Compound & Space group & Case & Functional & Remark & Result \\
\hline
Sr2MgAu4In3 & C222 & Cd substituting for Au (site 1 of 3), 1 in 12 & PBEsol & - & DOS within ~0.4 eV of EF 0.480 states/eV per atom \\
ScPt2Zn & I-4m2 & neutral Sc-on-Pt antisite (site 2 of 2), 36-atom cell & SOGGA & - & DOS within ~0.4 eV of EF 0.359 states/eV per atom \\
(010)-oriented AlAuS2 surface & P2/c & 7.1 Å thick film & HSE06 & - & VBM depth below vacuum 5.9 eV \\
SiGe & Imm2 & neutral Ge monovacancy (next to 3 Ge and 1 Si), 32-atom supercell & LDA & - & calculated gap between the highest occupied and lowest unoccupied levels 0.000 eV \\
CuAgCo2 & I4/mmm & - & vdW-DF & - & DOS within ~0.2 eV of EF 1.124 states/eV per atom; Fermi-surface average of vF 2.628 10⁵ m/s; spin polarization P close to the Fermi level -73.43 %; maximum local spin moment 1.697 Bohr magnetons \\
ZnCo2Si & P4/mmm & - & PBEsol+DMFT & - & calculated band-gap energy 0.0 eV \\
Zr3Ru4Ga & R-3m & In substituting for Ga, 1 in 4 & r²SCAN+SOC & - & DOS within ~0.4 eV of EF 0.387 states/eV per atom \\
Sc6Se2S3 & C2/m & - & HSE06 & - & DOS within ~0.4 eV of EF 0.415 states/eV per atom \\
CuPt2Co2 & Imm2 & - & r2SCAN & - & E_form 0.0 eV atom⁻¹ \\
Ni2SrSi2 & I4/mmm & neutral Sr monovacancy, 25-atom supercell & PBEsol & - & DOS within ~0.4 eV of EF 0.622 states/eV per atom \\
RhIrTiMg & F-43m & neutral antisite Ir on the Mg sublattice, 32-atom supercell & r2SCAN & - & average outward displacement of the defect's nearest neighbors 0.043 Å; largest host-atom relaxation distance 0.068 Å \\
Mo4S5Se2Te & P3m1 & P substituting for S (site 3 of 5), sublattice concentration 1/15 & HSE06+D3(BJ) & - & calculated gap between the highest occupied and lowest unoccupied levels 0.000 eV \\
(101)-oriented Sn3La4Sr2O2 surface & I4/mmm & 4.8 Å thick film & r2SCAN & - & surface energy per unit area 0.7 J/m2 \\
Pd2Pt4Nb & - & (110) slab, thickness ≈ 11 Å, indices referred to the ordered cell, Ni substituted for the outermost Pd & r2SCAN & - & calculated band-gap energy 0.0 eV \\
Zn2HgCdTe3Se & Pm & - & GAM & - & polycrystalline transverse sound velocity 1.653 km/s; elastic-constant Debye temperature TD 170.6 K \\
Cd6Se5Te & P31m & (10-10) surface, 19.6 Å film & vdW-DF & - & calculated minimum direct energy gap 1.193 eV \\
Cd2Si2SbAs3 & C2 & - & r2SCAN & - & bulk modulus B 63 GPa \\
(10-10)-oriented NiCoGe surface & P-62m & 11.4 Å thick film & PBEsol & doubtful & DOS within ~0.2 eV of EF 1.033 states/eV per atom; spin polarization P close to the Fermi level -31.76 %; maximum local spin moment 1.205 Bohr magnetons \\
CaInF6 & Fm-3m & (001) surface, 8.6 Å film & vdW-DF3-opt1 & - & electron work function 9.9 eV \\
FeLiO3 & P1 & - & r2SCAN & not the ground state & maximum local spin moment 2.346 Bohr magnetons \\
Al5Sb3Se3 & Pmm2 & Si substituting for Al (next to 3 Sb and 1 Se), with 10% silicon & r2SCAN & - & lattice parameter a 4.212 Å; cell length b 12.43 Å; unit cell dimension c 5.961 Å; average of the 4 shortest interatomic distances from the doping site 2.571 Å; ΔV/V (per-atom volumes) -0.189 % \\
(11-20)-oriented ZnSrOTe surface & P63mc & 10.4 Å thick film & PBEsol & - & electron affinity χ 2.3 eV \\
ZnMgLi2N2 & R3m & - & SCAN+rVV10 & - & electron effective mass m* 0.21 m₀ \\
YLa2Mg5 & I4/mmm & - & r2SCAN & - & E_form -0.1 eV atom⁻¹ \\
MgIr2 & P63/mmc & (10-10) surface, 4.5 Å film & r2SCAN & - & average nearest-neighbor distance 2.598 Å; slab thickness between the outermost nuclei 3.016 Å; min. internuclear distance 2.395 Å \\
In2Ga3P4As & Cm & (010) surface, 6.0 Å film & MS-PBEl & - & electron affinity χ 4.6 eV \\
Nb2SnPtS8 & Pm & - & HSEsol & - & calculated band-gap energy 0.0 eV \\
FeSi-type RuSi & P213 & Au substituting for Si, 1 in 16 & r2SCAN & - & substitutional energy 3.7 eV \\
PbSn3Ni8Yb4 & P4/mmm & - & rMS-RPBEl & doubtful: it includes the strain energy of another functional's geometry & E_form -0.2 eV atom⁻¹ \\
(311)-oriented simple cubic polonium surface & - & 7.0 Å thick film & LDA & - & DOS within ~0.2 eV of EF 0.737 states/eV per atom \\
ZnRuSr2O6 & C2/m & Na substituting for Sr, sublattice concentration 1/8 & PBEsol & doubtful: two programs disagree under PBEsol & substitutional energy 4.0 eV \\
titanium monoselenide (TiSe) & P-6m2 & (11-20) facet, 6.7 Å thick film & r2SCAN & - & surface energy per unit area 1.2 J/m2 \\